Computed values

| Formula | Space group | Theory | Electronic permittivity by r2SCAN |
|---|---|---|---|
| PbLuCuS3 | Cmcm | r2SCAN meta-GGA | 8.92 |
| sodium fluoroborate (NaBF4) | I4_1/a | r2SCAN meta-GGA | 1.82 |
| KSbTe2 | R-3m | r2SCAN meta-GGA | 11.83 |
| NaNbMoO6 | P2_1 | r2SCAN meta-GGA | 5.11 |
| BaScHO2 | P4/mmm | r2SCAN meta-GGA | 4.54 |
| Li4Bi2O5 | Cmcm | r2SCAN meta-GGA | 4.60 |
| Cs2NbO3F | Cm | r2SCAN meta-GGA | 3.61 |
| KGa3 | I-4m2 | r2SCAN meta-GGA | 26.37 |
| CsNbMoO6 | Imma | r2SCAN meta-GGA | 5.78 |
| ordered Sn0.5Ge0.5Te | Cm | r2SCAN meta-GGA | 39.39 |
| RbLiCu2Cl4 | I222 | r2SCAN meta-GGA | 3.03 |
| CdSb2O6 | P-31m | r2SCAN meta-GGA | 3.83 |
| Cs2Te3 | Cmc2_1 | r2SCAN meta-GGA | 6.45 |
| Li2YInO4 | I-4m2 | r2SCAN meta-GGA | 3.79 |
| La2TeF4 | R-3m | r2SCAN meta-GGA | 4.65 |
| RbBaIrH6 | F-43m | r2SCAN meta-GGA | 3.31 |
| lithium carbodiimide (Li2CN2) | R-3m | r2SCAN meta-GGA | 2.81 |
| Tl2Ba3I8 | P1 | r2SCAN meta-GGA | 4.32 |
| Ag2IF·H2O | P2_1 | r2SCAN meta-GGA | 4.56 |
| Na2LiGa3Te6 | I-42d | r2SCAN meta-GGA | 6.22 |
| δ-aluminium oxyhydroxide | Pmn2_1 | r2SCAN meta-GGA | 3.00 |
| cesium iodate (CsIO3) | Pmn2_1 | r2SCAN meta-GGA | 3.36 |
| KBaTaO4 | I4mm | r2SCAN meta-GGA | 3.97 |
| KNaRhH5 | Cm | r2SCAN meta-GGA | 4.28 |